interstitial O near the interface of SiO2 on 4H-SiC(11-20), 1.7 Å into the amorphous SiO2 from interface 1, bonded to 1 O + 1 Si at charge 0, bonded to 2 Si at charge -2
functional: TASK
remark: one site in one model; shallow levels aren't counted; its rebonding leaves an atom further out short of a bond; its depth differs with its charge
stable charge with the Fermi level at the VBM of 4H-SiC: -1 e
stable charge with the Fermi level at the CBM of 4H-SiC: -2 e